Relaxed structures from a DFT study of interstitial H near the interface of orthorhombic HfO2(100) on amorphous Al2O3

They can include metastable forms and reference structures, such as a clean host or a free molecule. Learned potentials proposed many of the starting structures, and made any amorphous part.

A periodic cell (Al54HHf50O181, charge +1), relaxed in r2SCAN:
286
Lattice="11.2608 0 0 0.0512 11.2991 0 0 0 24.4026" pbc="T T T"
O 7.091 3.95 0.028
O 6.175 1.587 0.088
O 3.612 8.156 0.108
O 7.472 8.697 0.131
O 4.5 10.736 0.095
O 1.39 3.41 0.162
O 4.672 4.469 0.231
O 8.587 6.11 0.158
O 10.052 10.06 0.369
O 8.967 2.182 0.514
O 11.088 6.467 0.531
O 1.823 10.959 0.539
Hf 6.41 11.051 0.931
Hf 4.128 6.37 1.048
Hf 1.899 1.666 1.124
Hf 8.826 4.242 1.133
Hf 11.058 8.341 1.214
Hf 1.066 5.068 1.41
Hf 9.844 0.623 1.546
Hf 5.518 3.027 1.452
Hf 7.518 7.195 1.499
Hf 3.25 9.695 1.457
O 3.764 1.794 1.822
O 8.152 10.893 1.977
O 10.596 4.027 2.078
O 1.542 8.545 2.068
O 5.903 6.139 2.22
O 9.427 7.898 2.409
O 0.434 1.139 2.491
O 7.298 3.397 2.546
O 2.804 5.619 2.516
O 5.095 10.167 2.461
O 6.052 1.195 2.679
O 3.861 7.954 2.715
O 1.63 3.374 2.762
O 8.34 5.642 2.779
O 10.563 10.21 2.832
O 0.399 6.341 3.136
O 7.093 8.495 3.13
O 2.66 10.861 3.148
O 9.376 1.74 3.235
O 4.88 3.909 3.233
Hf 4.338 0.629 3.7
Hf 8.788 9.618 3.683
Hf 11.108 2.88 3.76
Hf 6.577 5.101 3.84
Hf 2.116 7.392 3.767
Hf 7.528 1.823 4.059
Hf 3.061 4.061 4.095
Hf 9.845 6.335 4.062
Hf 5.311 8.611 4.076
Hf 0.812 10.847 4.087
O 3.156 1.99 4.622
O 7.685 11.045 4.629
O 9.953 4.298 4.666
O 5.418 6.559 4.692
O 0.94 8.802 4.652
O 0.143 1.28 5.122
O 2.399 5.804 5.118
O 9.173 8.073 5.084
O 4.668 10.353 5.109
O 6.904 3.521 5.176
O 5.768 1.286 5.341
O 1.292 3.53 5.377
O 8.049 5.803 5.362
O 3.533 8.082 5.353
O 10.312 10.326 5.399
O 8.778 2.006 5.841
O 11.052 6.535 5.831
O 6.567 8.804 5.829
O 2.058 11.034 5.848
O 4.301 4.262 5.852
Hf 1.935 1.777 6.374
Hf 8.701 4.061 6.387
Hf 4.198 6.325 6.373
Hf 10.952 8.591 6.369
Hf 6.478 10.85 6.36
Hf 9.935 0.603 6.702
Hf 5.467 2.844 6.72
Hf 0.946 5.108 6.702
Hf 7.727 7.38 6.703
Hf 3.236 9.646 6.713
O 6.039 6.21 7.249
O 3.756 1.677 7.283
O 10.521 3.935 7.294
O 1.513 8.516 7.286
O 8.276 10.746 7.305
O 0.462 1.096 7.729
O 2.72 5.622 7.699
O 7.238 3.382 7.762
O 9.497 7.912 7.77
O 5.034 10.145 7.778
O 6.122 1.118 8.003
O 1.6 3.351 8.018
O 8.414 5.627 7.966
O 3.876 7.891 7.96
O 10.618 10.141 7.996
O 9.368 1.72 8.493
O 4.883 3.933 8.486
O 0.374 6.231 8.46
O 7.154 8.453 8.482
O 2.687 10.722 8.505
Hf 4.361 0.566 9.012
Hf 11.064 2.825 9.015
Hf 6.58 5.112 8.975
Hf 2.105 7.336 8.963
Hf 8.829 9.668 9.04
Hf 3.073 3.975 9.331
Hf 9.836 6.354 9.331
Hf 5.325 8.557 9.341
Hf 0.82 10.77 9.28
Hf 7.559 1.821 9.396
O 5.358 6.504 9.822
O 3.159 1.93 9.905
O 0.923 8.734 9.91
O 10.014 4.316 9.977
O 7.684 11.091 9.968
O 2.411 5.702 10.22
O 0.176 1.182 10.3
O 6.938 3.547 10.37
O 7.996 5.815 10.498
O 9.22 8.079 10.451
O 4.686 10.317 10.484
O 3.492 8.025 10.627
O 10.277 10.36 10.596
O 5.701 1.325 10.677
O 1.293 3.441 10.694
O 6.623 8.867 10.999
O 8.827 2.003 11.167
O 4.309 4.224 11.195
O 11.046 6.559 11.185
O 2.059 10.859 11.195
Hf 1.879 1.543 11.505
Hf 8.615 4.122 11.61
Hf 4.033 6.245 11.584
Hf 11.044 8.679 11.607
Hf 6.469 10.843 11.68
Hf 7.652 7.372 11.798
Hf 0.798 4.998 11.879
Hf 9.96 0.582 12.131
Hf 3.376 9.511 12.083
Hf 5.374 2.774 12.153
O 5.845 6.709 12.346
O 10.403 4.051 12.642
O 3.44 1.946 12.709
O 2.346 5.902 12.706
O 8.397 10.56 12.653
O 1.506 8.487 12.77
O 0.402 1.555 12.923
O 7.122 3.469 12.958
O 8.434 5.789 13.04
H 9.502 6.904 13.115
O 10.992 10.231 13.111
O 6.167 0.973 13.172
O 5.192 9.818 13.16
O 9.874 7.85 13.271
O 3.819 7.685 13.434
O 7.426 8.184 13.732
O 1.391 3.822 13.817
O 9.389 1.909 13.89
Al 10.94 2.905 13.925
Al 5.637 7.713 13.899
O 2.846 10.398 13.871
Al 2.11 7.105 14.042
Al 2.937 2.892 14.123
O 4.463 3.789 14.066
Al 8.642 9.476 14.089
Al 1.172 9.905 14.162
Al 7.915 2.743 14.341
O 0.387 6.261 14.515
Al 7.785 5.783 14.715
Al 6.383 0.383 14.813
O 6.005 6.056 14.784
Al 4.236 9.924 14.943
Al 10.42 7.421 15.028
Al 4.54 5.132 15.173
O 7.741 10.53 15.237
O 2.816 5.772 15.321
O 1.422 8.385 15.29
O 8.161 4.168 15.37
Al 1.047 4.84 15.396
O 5.327 8.515 15.45
O 9.993 9.124 15.444
O 6.963 1.868 15.485
O 2.373 2.237 15.57
O 10.833 3.767 15.578
O 0.796 11.023 15.585
O 4.987 0.019 15.755
O 8.997 6.631 15.751
O 3.241 9.873 16.445
Al 1.666 0.995 16.474
Al 9.397 3.972 16.648
Al 11.012 10.053 16.598
O 4.481 4.863 16.925
Al 2.194 8.621 16.927
Al 8.203 10.286 16.934
Al 6.123 8.127 16.984
Al 7.307 2 17.182
O 1.205 5.189 17.208
O 9.051 2.334 17.272
O 7.852 8.618 17.318
Al 2.958 5.641 17.447
O 6.665 6.445 17.405
Al 4.329 10.957 17.442
O 9.78 10.918 17.452
O 7.258 0.305 17.72
O 0.477 1.431 17.727
Al 8.557 6.877 17.672
O 3.098 7.367 17.716
O 2.785 0.639 17.804
O 0.743 9.214 17.803
O 6.44 3.215 17.941
Al 5.953 4.859 17.904
O 5.327 9.397 17.879
O 9.007 5.071 17.976
Al 10.081 1.234 18.227
O 10.345 7.169 18.18
Al 0.25 5.848 18.567
O 5.029 0.261 18.995
Al 1.655 1.113 19.142
O 3.128 5.357 19.272
Al 0.066 8.345 19.281
Al 6.885 0.115 19.44
O 1.237 7.01 19.456
Al 4.988 9.251 19.574
O 1.679 2.867 19.712
O 5.841 4.965 19.66
O 7.983 6.808 19.694
Al 3.073 7.246 19.734
O 10.159 2.146 19.774
O 10.835 4.764 19.781
O 4.991 7.503 19.832
O 3.208 9.202 19.8
O 0.532 11.177 19.941
O 8.747 0.199 19.993
Al 9.023 5.135 19.957
O 9.797 8.889 20.109
Al 3.055 3.896 20.216
O 6.771 1.631 20.348
O 4.44 2.842 20.274
O 8.088 3.707 20.304
Al 6.297 6.481 20.325
O 6.431 9.982 20.332
Al 4.445 1.094 20.424
Al 0.101 3.223 20.407
Al 6.247 3.388 20.425
O 2.758 0.581 20.488
Al 8.563 1.987 20.63
Al 10.221 10.577 20.64
Al 2.058 10.237 20.726
O 0.828 8.939 20.958
Al 8.886 7.694 21.137
O 9.28 5.986 21.568
O 3.038 7.17 21.778
O 5.001 0.318 21.947
O 2.529 4.297 21.913
O 7.723 8.707 22.037
O 0.227 2.766 22.11
O 6.403 6.26 22.06
Al 6.325 10.274 22.082
O 6.174 3.522 22.247
O 8.698 2.071 22.398
O 0.475 6.339 22.427
Al 0.293 8.097 22.393
O 2.775 10.093 22.403
O 10.269 10.567 22.391
O 5.281 8.887 22.533
Al 2.138 5.899 22.625
Al 3.583 8.544 22.786
Al 1.804 2.99 22.899
O 9.842 7.986 22.886
Al 3.654 0.161 23.1
Al 6.562 7.774 23.103
Al 7.221 2.488 23.342
Al 10.026 5.999 23.287
O 2.741 1.616 23.4
Al 10.151 2.475 23.41
Al 6.022 4.976 23.378
Al 8.825 9.578 23.389
O 7.42 10.864 23.377
O 10.009 4.226 23.776
O 0.832 8.918 23.82
Al 0.28 10.664 23.792
O 11.131 1.117 24.219
O 5.886 6.671 24.314
O 2.421 5.832 24.354

A periodic cell (Al54HHf50O181, charge -1), relaxed in r2SCAN:
286
Lattice="11.2608 0 0 0.0512 11.2991 0 0 0 24.4026" pbc="T T T"
O 7.087 3.943 0.043
O 6.177 1.579 0.09
O 3.609 8.147 0.114
O 7.476 8.681 0.131
O 4.493 10.724 0.1
O 1.383 3.399 0.161
O 4.667 4.461 0.226
O 8.583 6.098 0.153
O 10.055 10.046 0.367
O 8.943 2.171 0.493
O 11.085 6.449 0.523
O 1.823 10.953 0.527
Hf 6.404 11.052 0.944
Hf 1.898 1.66 1.13
Hf 8.825 4.24 1.139
Hf 4.129 6.365 1.057
Hf 11.057 8.32 1.21
Hf 1.068 5.06 1.42
Hf 9.841 0.617 1.549
Hf 5.521 3.024 1.458
Hf 7.514 7.187 1.503
Hf 3.248 9.69 1.466
O 3.764 1.794 1.809
O 8.15 10.89 1.961
O 10.599 4.013 2.066
O 1.539 8.543 2.06
O 5.9 6.128 2.22
O 9.426 7.896 2.398
O 0.434 1.137 2.489
O 7.3 3.394 2.548
O 2.807 5.614 2.52
O 5.094 10.166 2.461
O 6.048 1.195 2.677
O 3.858 7.953 2.712
O 1.63 3.374 2.762
O 8.34 5.639 2.77
O 10.551 10.222 2.834
O 0.4 6.345 3.115
O 7.089 8.496 3.113
O 2.656 10.87 3.137
O 9.373 1.744 3.221
O 4.878 3.904 3.229
Hf 4.338 0.634 3.712
Hf 8.783 9.62 3.69
Hf 11.11 2.88 3.769
Hf 2.116 7.397 3.775
Hf 6.576 5.102 3.851
Hf 7.529 1.828 4.072
Hf 3.063 4.064 4.108
Hf 9.849 6.338 4.063
Hf 5.312 8.617 4.083
Hf 0.808 10.853 4.098
O 3.155 1.995 4.615
O 0.939 8.808 4.634
O 7.682 11.054 4.609
O 9.955 4.3 4.651
O 5.419 6.567 4.684
O 0.139 1.287 5.119
O 2.397 5.812 5.114
O 9.173 8.076 5.06
O 4.662 10.362 5.099
O 6.899 3.526 5.172
O 5.768 1.294 5.338
O 8.053 5.802 5.339
O 3.535 8.092 5.349
O 1.297 3.533 5.377
O 10.319 10.33 5.402
O 8.783 2.012 5.827
O 4.3 4.274 5.843
O 11.062 6.544 5.8
O 6.574 8.821 5.794
O 2.059 11.045 5.837
Hf 1.932 1.786 6.392
Hf 8.7 4.069 6.396
Hf 4.195 6.342 6.39
Hf 10.958 8.599 6.379
Hf 6.474 10.861 6.371
Hf 9.933 0.611 6.722
Hf 5.458 2.858 6.738
Hf 0.957 5.125 6.713
Hf 7.724 7.386 6.685
Hf 3.241 9.659 6.731
O 6.036 6.216 7.23
O 3.753 1.685 7.274
O 10.527 3.957 7.283
O 1.52 8.535 7.27
O 8.277 10.763 7.277
O 0.464 1.113 7.729
O 7.233 3.394 7.744
O 2.73 5.639 7.696
O 9.492 7.915 7.715
O 5.037 10.16 7.763
O 8.402 5.636 7.93
O 6.112 1.133 7.993
O 1.605 3.375 8.026
O 3.88 7.914 7.963
O 10.611 10.153 8.002
O 0.387 6.263 8.411
O 7.144 8.46 8.411
O 9.37 1.751 8.476
O 4.874 3.944 8.485
O 2.683 10.751 8.488
Hf 4.364 0.572 9.027
Hf 11.068 2.862 9.038
Hf 6.585 5.135 8.987
Hf 2.11 7.359 8.989
Hf 8.808 9.664 9.053
Hf 9.837 6.364 9.305
Hf 0.821 10.785 9.296
Hf 7.562 1.835 9.395
Hf 3.072 4.005 9.375
Hf 5.37 8.532 9.375
O 5.323 6.493 9.798
O 3.167 1.954 9.907
O 0.949 8.787 9.896
O 7.671 11.108 9.909
O 9.987 4.332 9.955
O 2.441 5.742 10.228
O 0.15 1.204 10.301
O 6.939 3.573 10.329
O 9.263 8.083 10.349
O 4.728 10.298 10.446
O 8.01 5.859 10.482
O 3.495 8.047 10.627
O 10.247 10.388 10.597
O 5.699 1.33 10.669
O 1.272 3.486 10.705
O 6.794 8.851 10.923
O 11.098 6.625 11.033
O 8.775 1.978 11.152
O 4.309 4.233 11.229
O 2.1 10.899 11.174
Hf 1.84 1.583 11.496
Hf 8.552 4.117 11.61
Hf 4.038 6.272 11.62
Hf 11.012 8.724 11.608
Hf 6.506 10.807 11.659
Hf 0.68 5.096 11.935
Hf 7.83 7.375 11.913
Hf 3.429 9.527 12.088
Hf 9.961 0.626 12.17
Hf 5.292 2.716 12.183
O 5.872 6.8 12.292
O 10.347 3.913 12.554
O 3.361 2.007 12.713
O 8.384 10.641 12.679
O 2.28 5.937 12.755
O 0.418 1.627 12.947
O 7.072 3.323 12.94
O 1.446 8.512 12.859
O 8.264 5.642 13.027
O 9.605 8.096 13.018
O 5.288 9.662 12.975
O 11.08 10.353 13.049
O 6.005 0.877 13.173
H 10.788 6.033 13.313
O 3.811 7.674 13.334
Al 5.589 7.829 13.822
O 7.363 8.171 13.831
O 1.314 3.934 13.93
O 2.926 10.495 13.851
O 9.393 1.896 13.954
Al 10.922 2.955 13.959
Al 8.648 9.431 14.042
Al 2.843 2.927 14.141
O 4.424 3.735 14.124
Al 2.191 7.137 14.134
Al 1.235 9.942 14.098
Al 7.858 2.648 14.344
Al 10.245 7.171 14.557
Al 7.662 5.705 14.683
Al 6.255 0.252 14.794
O 5.924 6.064 14.765
O 0.585 6.663 15.12
Al 4.543 5.088 15.207
Al 3.872 9.784 15.238
O 7.693 10.47 15.217
O 2.184 8.569 15.261
O 10.058 8.971 15.277
O 8.012 4.082 15.393
O 2.87 5.739 15.393
O 6.894 1.741 15.468
O 2.249 2.09 15.466
Al 1.004 4.967 15.492
O 5.142 8.484 15.464
O 10.747 3.906 15.584
O 8.941 6.521 15.649
O 0.814 10.898 15.604
O 4.929 11.209 15.783
Al 1.698 0.889 16.502
Al 10.951 9.892 16.502
Al 9.305 3.962 16.626
Al 6.096 8.102 16.934
O 3.121 10.036 16.861
Al 8.152 10.247 16.902
O 4.521 4.788 16.966
Al 2.227 8.586 17.045
Al 7.299 1.943 17.144
O 9.049 2.283 17.235
O 7.861 8.559 17.235
O 1.277 5.068 17.308
O 6.649 6.425 17.383
O 9.763 10.834 17.368
Al 3.01 5.59 17.471
Al 8.564 6.829 17.54
Al 4.364 11.093 17.528
O 7.25 0.265 17.733
O 0.481 1.316 17.734
O 0.658 9.062 17.743
O 2.898 0.929 17.846
O 3.149 7.321 17.784
Al 6.016 4.807 17.901
O 5.397 9.397 17.887
O 6.457 3.141 17.966
O 8.879 5.03 17.962
Al 10.069 1.154 18.186
O 10.296 7.047 18.257
Al 0.284 5.794 18.586
O 5.066 0.257 19.065
Al 1.675 1.138 19.149
O 3.163 5.337 19.322
Al 11.283 8.269 19.271
Al 6.915 0.087 19.464
O 1.242 6.978 19.471
Al 5.008 9.218 19.564
O 10.172 2.104 19.736
O 1.672 2.868 19.748
O 5.874 4.926 19.658
O 7.947 6.795 19.73
O 10.801 4.725 19.762
Al 3.089 7.211 19.756
O 3.222 9.181 19.817
Al 8.999 5.146 19.926
O 4.991 7.48 19.867
O 0.561 11.147 19.94
O 8.782 0.165 19.959
O 9.784 8.865 20.108
Al 3.066 3.875 20.243
O 4.455 2.825 20.319
O 8.115 3.688 20.315
Al 6.289 6.447 20.336
O 6.809 1.599 20.381
Al 0.076 3.2 20.4
Al 6.277 3.356 20.436
O 6.441 9.958 20.355
O 2.759 0.564 20.504
Al 4.44 1.084 20.469
Al 8.591 1.968 20.618
Al 10.251 10.54 20.633
Al 2.056 10.213 20.721
O 0.813 8.914 20.949
Al 8.864 7.67 21.125
O 9.288 5.974 21.562
O 3.036 7.153 21.794
O 2.534 4.282 21.937
O 4.995 0.3 21.976
O 0.216 2.753 22.107
O 6.383 6.234 22.074
O 7.723 8.683 22.051
Al 6.318 10.26 22.099
O 6.206 3.499 22.26
O 8.718 2.042 22.389
O 0.476 6.322 22.428
Al 0.288 8.079 22.392
O 2.767 10.073 22.405
O 10.276 10.55 22.386
Al 2.137 5.883 22.639
O 5.28 8.872 22.551
Al 3.581 8.53 22.793
Al 1.791 2.975 22.9
O 9.843 7.97 22.897
Al 3.635 0.14 23.113
Al 6.561 7.754 23.11
Al 10.02 5.986 23.282
O 2.731 1.603 23.394
Al 7.258 2.469 23.366
Al 10.15 2.464 23.41
Al 6.02 4.954 23.384
Al 8.822 9.556 23.395
O 7.422 10.851 23.381
O 9.999 4.213 23.771
O 0.833 8.903 23.816
Al 0.277 10.65 23.793
O 11.122 1.107 24.221
O 5.886 6.663 24.325
O 2.418 5.824 24.365

A periodic cell (Al54HHf50O181, charge -1), relaxed in r2SCAN:
286
Lattice="11.2608 0 0 0.0512 11.2991 0 0 0 24.4026" pbc="T T T"
O 6.162 1.589 0.072
O 1.373 3.405 0.138
O 8.577 6.101 0.146
O 3.615 8.155 0.115
O 7.483 8.685 0.139
O 4.493 10.745 0.098
O 4.668 4.47 0.229
O 10.06 10.054 0.383
O 8.993 2.187 0.546
O 11.082 6.452 0.528
O 1.821 10.961 0.547
Hf 6.41 11.057 0.922
Hf 4.125 6.372 1.05
Hf 1.893 1.671 1.115
Hf 8.822 4.235 1.12
Hf 11.058 8.323 1.215
Hf 5.516 3.028 1.449
Hf 1.066 5.064 1.404
Hf 7.514 7.186 1.501
Hf 3.25 9.699 1.456
Hf 9.849 0.618 1.555
O 3.759 1.801 1.808
O 8.148 10.896 1.972
O 10.594 4.033 2.068
O 1.541 8.549 2.066
O 5.897 6.131 2.216
O 9.422 7.897 2.404
O 0.44 1.141 2.494
O 7.294 3.4 2.532
O 2.802 5.62 2.514
O 5.096 10.17 2.457
O 6.047 1.202 2.67
O 1.629 3.379 2.749
O 3.859 7.955 2.71
O 8.338 5.638 2.768
O 10.556 10.216 2.844
O 0.399 6.352 3.12
O 7.087 8.494 3.118
O 2.662 10.863 3.147
O 9.377 1.743 3.239
O 4.876 3.906 3.226
Hf 4.335 0.637 3.7
Hf 8.778 9.623 3.683
Hf 11.109 2.885 3.758
Hf 6.573 5.106 3.841
Hf 2.115 7.401 3.768
Hf 7.527 1.828 4.059
Hf 3.06 4.067 4.097
Hf 9.846 6.34 4.054
Hf 5.308 8.622 4.074
Hf 0.812 10.854 4.094
O 3.15 1.997 4.61
O 0.939 8.809 4.642
O 7.679 11.056 4.615
O 9.953 4.303 4.651
O 5.414 6.568 4.68
O 0.139 1.291 5.117
O 2.397 5.814 5.112
O 9.172 8.078 5.066
O 4.661 10.366 5.101
O 6.9 3.527 5.166
O 5.766 1.296 5.333
O 8.049 5.807 5.335
O 3.532 8.095 5.345
O 1.295 3.539 5.37
O 10.313 10.333 5.403
O 8.773 2.014 5.83
O 4.299 4.272 5.839
O 11.055 6.543 5.811
O 6.57 8.822 5.798
O 2.055 11.046 5.84
Hf 1.929 1.787 6.382
Hf 8.699 4.071 6.383
Hf 4.197 6.343 6.38
Hf 10.949 8.601 6.374
Hf 6.469 10.863 6.362
Hf 9.93 0.614 6.708
Hf 5.46 2.857 6.728
Hf 0.952 5.123 6.706
Hf 7.728 7.391 6.683
Hf 3.236 9.659 6.722
O 6.044 6.214 7.221
O 3.753 1.681 7.268
O 10.526 3.945 7.273
O 1.508 8.538 7.277
O 8.267 10.766 7.285
O 0.457 1.109 7.717
O 7.235 3.398 7.748
O 2.727 5.636 7.69
O 9.493 7.918 7.731
O 5.033 10.162 7.767
O 8.42 5.637 7.923
O 3.874 7.913 7.945
O 6.112 1.137 8
O 1.601 3.37 8.02
O 10.596 10.156 8.001
O 0.382 6.245 8.439
O 7.145 8.465 8.417
O 9.363 1.743 8.474
O 4.879 3.942 8.475
O 2.678 10.739 8.495
Hf 4.359 0.574 9.023
Hf 11.059 2.849 9.017
Hf 6.592 5.137 8.971
Hf 2.105 7.361 8.977
Hf 8.798 9.68 9.045
Hf 3.078 4.003 9.348
Hf 9.834 6.362 9.313
Hf 0.808 10.765 9.292
Hf 7.56 1.84 9.4
Hf 5.352 8.553 9.359
O 5.316 6.495 9.766
O 3.154 1.953 9.889
O 9.989 4.324 9.947
O 0.909 8.749 9.905
O 7.674 11.124 9.938
O 2.418 5.73 10.212
O 0.165 1.204 10.277
O 6.935 3.574 10.35
O 8 5.867 10.445
O 9.254 8.094 10.367
O 4.694 10.312 10.457
O 3.49 8.044 10.602
O 10.257 10.384 10.605
O 5.698 1.328 10.685
O 1.276 3.484 10.704
O 6.727 8.883 10.915
O 8.82 2.022 11.145
O 4.324 4.228 11.2
O 11.032 6.568 11.168
O 2.046 10.895 11.163
Hf 1.852 1.579 11.487
Hf 8.582 4.149 11.584
Hf 4.072 6.268 11.57
Hf 10.975 8.697 11.645
Hf 6.473 10.821 11.684
Hf 0.777 5.044 11.93
Hf 7.839 7.429 11.883
Hf 9.955 0.621 12.142
Hf 3.328 9.528 12.06
Hf 5.342 2.746 12.186
O 5.867 6.823 12.258
O 10.378 4.063 12.632
O 8.393 10.681 12.643
O 3.414 1.947 12.683
O 2.392 5.878 12.704
O 1.463 8.499 12.742
O 0.403 1.601 12.912
O 7.102 3.403 12.968
O 8.26 5.69 12.958
O 9.606 8.035 13.103
O 5.111 9.831 13.093
O 11.002 10.289 13.12
O 6.106 0.937 13.188
O 3.771 7.722 13.366
O 7.255 8.438 13.583
Al 5.569 7.819 13.786
O 9.395 1.935 13.903
Al 10.938 2.937 13.935
O 1.382 3.834 13.859
O 2.809 10.412 13.867
Al 2.071 7.13 13.989
Al 8.671 9.48 14.011
Al 2.889 2.849 14.124
O 4.414 3.742 14.099
Al 1.153 9.855 14.174
O 0.316 6.311 14.291
Al 7.942 2.778 14.379
Al 7.508 5.717 14.541
O 5.796 6.089 14.66
Al 6.414 0.391 14.826
Al 10.046 7.173 14.83
Al 4.196 9.946 14.936
H 8.242 7.07 14.997
Al 4.421 5.129 15.15
O 7.793 10.55 15.23
O 2.729 5.777 15.33
O 1.563 8.363 15.259
O 8.051 4.261 15.368
Al 0.942 4.963 15.374
O 5.3 8.541 15.403
O 9.965 8.949 15.401
O 6.976 1.883 15.499
O 2.39 2.015 15.481
O 10.802 3.818 15.538
O 0.758 10.896 15.634
O 5.013 0.002 15.758
O 9.735 6.181 16.288
Al 1.692 0.852 16.466
O 3.237 9.888 16.475
Al 9.394 4.352 16.59
Al 10.955 9.871 16.577
O 4.488 4.879 16.908
Al 6.184 8.128 16.89
Al 2.206 8.586 16.91
Al 8.222 10.3 16.926
Al 7.371 2.068 17.186
O 9.09 2.501 17.165
O 1.182 5.21 17.228
O 6.696 6.449 17.307
O 7.925 8.6 17.283
Al 2.948 5.625 17.445
Al 4.362 10.944 17.435
O 9.82 10.929 17.407
O 0.545 1.432 17.701
O 3.109 7.349 17.732
O 7.351 0.356 17.754
O 2.819 0.611 17.824
Al 8.602 6.833 17.798
O 0.69 9.055 17.798
O 5.388 9.37 17.845
Al 6.012 4.864 17.862
Al 10.119 1.348 18.005
O 6.396 3.179 17.991
O 8.731 5.01 18.162
O 10.269 7.037 18.61
Al 0.291 5.804 18.665
O 5.058 0.225 18.981
Al 1.689 1.074 19.14
O 3.127 5.311 19.263
Al 0.084 8.295 19.382
Al 6.899 0.083 19.454
O 1.289 6.969 19.524
Al 4.989 9.227 19.532
O 5.874 4.982 19.628
O 10.101 2.016 19.695
O 1.661 2.811 19.731
O 7.886 6.922 19.725
Al 3.091 7.224 19.724
O 10.819 4.646 19.776
O 4.957 7.488 19.838
O 3.212 9.198 19.78
Al 9.013 5.092 19.976
O 0.579 11.152 19.969
O 8.639 0.12 20.192
Al 3.029 3.861 20.212
O 9.825 8.947 20.163
O 6.717 1.617 20.346
O 4.429 2.834 20.252
Al 6.267 6.489 20.339
O 6.407 9.941 20.327
Al 4.499 1.086 20.413
Al 0.048 3.094 20.369
Al 6.24 3.387 20.367
O 8.095 3.658 20.394
O 2.808 0.562 20.496
Al 8.524 1.921 20.649
Al 2.082 10.223 20.735
Al 10.224 10.623 20.659
O 0.874 8.903 20.996
Al 8.864 7.723 21.082
O 9.272 6.017 21.538
O 3.066 7.141 21.8
O 2.493 4.272 21.908
O 5.033 0.31 21.955
O 0.179 2.693 22.088
O 6.39 6.259 22.07
O 7.737 8.72 22.056
Al 6.355 10.25 22.075
O 6.116 3.533 22.217
O 8.66 2.035 22.426
O 0.468 6.336 22.432
Al 0.288 8.096 22.422
O 2.799 10.077 22.409
O 10.318 10.568 22.413
Al 2.131 5.882 22.62
O 5.298 8.88 22.558
Al 3.601 8.527 22.789
Al 1.761 2.957 22.873
O 9.845 7.981 22.928
Al 3.669 0.159 23.082
Al 6.579 7.768 23.115
Al 7.153 2.495 23.286
Al 10.009 6.001 23.269
O 2.725 1.6 23.383
Al 10.118 2.456 23.42
Al 6.004 4.977 23.369
Al 8.839 9.569 23.402
O 7.424 10.853 23.397
O 9.993 4.219 23.746
O 0.847 8.912 23.843
Al 0.292 10.66 23.809
O 11.131 1.114 24.234
O 5.885 6.671 24.321
O 7.087 3.938 24.4
O 2.419 5.827 24.353
